In6Ga2Te3Se5 (space group Pm); LDA (remark: doubtful: it includes the strain energy of another functional's geometry); E_form -0.37 eV/atom
WMoO6 (space group Pmn21); LDA (remark: doubtful: it includes the strain energy of another functional's geometry); E_form -2.33 eV/atom